DFT results

1. clean IrO2(110) surface with an adsorbed Co_5 cluster, lowest flat-lying form: r²SCAN+rVV10 (remark: may include a change of the surface itself; the thin slab distorts) shortest Co-Co distance within the cluster 2.31 Å, shortest distance to a surface O atom 1.88 Å, net Bader charge on the cluster 2.91 e, net Hirshfeld spin moment on the cluster 11.3 μB, adhesion energy against the free cluster frozen in this shape (positive if bound) 13.29 eV
2. cluster of 3 cobalt atoms on a silanized, (101)-oriented α-cristobalite SiO2 substrate with 2.4 trimethylsilyloxy and 2.4 OH groups per square nanometre, lowest heaped or upright form: r²SCAN+rVV10 (remark: may include a change of the surface itself; an atom lies within the surface) shortest Co-Co distance within the cluster 2.19 Å, shortest distance to a surface H atom 1.76 Å, net Bader charge on the cluster 0.32 e, net Hirshfeld spin moment on the cluster 5.1 μB, adhesion energy against the free cluster frozen in this shape (positive if bound) 1.72 eV